DFT results

Crystal & System & Method & Remark & Result \\
\hline
gaseous Re(O)Me & name: methyloxorhenium & ωB97M-V//ωB97X-D3(BJ) & not checked against measurements & EA_v 1.08 eV \\
gaseous BaI & name: barium monoiodide & PBE0-D3(BJ)//ωB97X-D3(BJ) & not checked against measurements; the neutral has a lower form; probably a little low, as the bonds to iodine come out too short & EA_v 0.93 eV \\
gaseous Mo(MeCp)(CO)(NO) & name: carbonyl(methylcyclopentadienyl)(nitrosyl)molybdenum & PBE0-D3(BJ)//ωB97X-D3(BJ) & not checked against measurements & EA_v 1.14 eV; EA_adiab 1.49 eV; vertical electron detachment energy of the anion 1.99 eV \\
gaseous FeI(CO)2 & name: dicarbonyliodoiron & ωB97M-V//ωB97X-D3(BJ) & not checked against measurements; spin-contaminated; probably a little low, as the bonds to iodine come out too short & EA_v 1.48 eV; vertical electron detachment energy of the anion 2.49 eV \\
gaseous Si(O)HBr & name: bromohydridooxosilicon & PBE0-D3(BJ)//ωB97X-D3(BJ) & not checked against measurements & EA_v 0.36 eV; EA_adiab 1.51 eV; vertical electron detachment energy of the anion 2.57 eV \\
gaseous Cr(CO)5 & name: pentacarbonylchromium & PBE0-D3(BJ)//ωB97X-D3(BJ) & not checked against measurements; the double hybrid and the other functionals disagree & EA_v 1.90 eV \\
gaseous SiHF & name: fluorosilylene & CCSD(T)//ωB97X-D3(BJ) & not checked against measurements & EA_v 0.59 eV; vertical electron detachment energy of the anion 0.76 eV \\
gaseous CoCl(CO) & name: carbonylchlorocobalt & PBE0-D3(BJ)//ωB97X-D3(BJ) & not checked against measurements; the double hybrid and the other functionals disagree & EA_v 1.39 eV \\